At the rev-vdW-DF2 level, Zn(N(CH3)2)(C2H5) adsorbed on Mo(110) shows a ZPE change on adsorption of -0.01 eV, an adsorbate net charge from Bader charge analysis of -0.40 e, an adsorbate-induced work function change, one adsorbate per 1.12 nm² of -0.43 eV and a largest harmonic frequency of the adsorbed species of 2980 cm^-1. According to rev-vdW-DF2, AlCl3 adsorbed on CoAl(110) exposing both Al and Co atoms (remark: some starts fell apart, so it may be short-lived) has a ZPE change on adsorption of 0.01 eV, an adsorbate net charge from Bader charge analysis of -0.15 e, an adsorbate-induced work function change, one adsorbate per 0.91 nm² of 0.71 eV and a largest harmonic frequency of the adsorbed species of 481 cm^-1. At the rev-vdW-DF2 level, the HCOOH adsorbate on Ru(10-15) (remark: some starts fell apart, so it may be short-lived) shows a ZPE change on adsorption of 0.01 eV, an adsorbate net charge from Bader charge analysis of -0.44 e, an adsorbate-induced work function change, one adsorbate per 1.35 nm² of -0.16 eV and a largest harmonic frequency of the adsorbed species of 3537 cm^-1. According to rev-vdW-DF2, CpH adsorbed on Si-terminated tetragonal MoSi2(112) has a ZPE change on adsorption of 0.06 eV, an adsorbate net charge from Bader charge analysis of -1.06 e, an adsorbate-induced work function change, one adsorbate per 1.24 nm² of -0.37 eV and a largest harmonic frequency of the adsorbed species of 3108 cm^-1. According to rev-vdW-DF2, CH4 adsorbed on Si-terminated C49-TiSi2(021) (axes a < c < b) has a ZPE change on adsorption of 0.02 eV, an adsorbate net charge from Bader charge analysis of -0.02 e, an adsorbate-induced work function change, one adsorbate per 1.36 nm² of -0.03 eV and a largest harmonic frequency of the adsorbed species of 3056 cm^-1. According to rev-vdW-DF2, the N2 adsorbate on Rh(111) has a ZPE change on adsorption of 0.06 eV, an adsorbate net charge from Bader charge analysis of -0.17 e, an adsorbate-induced work function change, one adsorbate per 1.01 nm² of 0.02 eV and a largest harmonic frequency of the adsorbed species of 2161 cm^-1. According to rev-vdW-DF2, SiCl2F2 adsorbed on NiSi(111) exposing both Ni and Si atoms has a ZPE change on adsorption of 0.02 eV, an adsorbate net charge from Bader charge analysis of -0.05 e, an adsorbate-induced work function change, one adsorbate per 1.16 nm² of 0.02 eV and a largest harmonic frequency of the adsorbed species of 947 cm^-1. According to rev-vdW-DF2, SiH3Cl adsorbed at the Si-terminated (011) face of MnP-structured RhSi, with axes b < a < c (remark: some starts fell apart, so it may be short-lived) has a ZPE change on adsorption of -0.01 eV, an adsorbate net charge from Bader charge analysis of -0.01 e, an adsorbate-induced work function change, one adsorbate per 1.58 nm² of 0.29 eV and a largest harmonic frequency of the adsorbed species of 2124 cm^-1. At the rev-vdW-DF2 level, Al(CH3)2Cl adsorbed on NiAl(110) exposing both Al and Ni atoms shows a ZPE change on adsorption of 0.01 eV, an adsorbate net charge from Bader charge analysis of -0.17 e, an adsorbate-induced work function change, one adsorbate per 0.94 nm² of 0.13 eV and a largest harmonic frequency of the adsorbed species of 2993 cm^-1. According to rev-vdW-DF2, Al(N(CH3)2)Br2/Al3Ti(110) (Al-terminated) has a ZPE change on adsorption of 0.02 eV, an adsorbate net charge from Bader charge analysis of -1.12 e, an adsorbate-induced work function change, one adsorbate per 1.4 nm² of 0.12 eV and a largest harmonic frequency of the adsorbed species of 3005 cm^-1.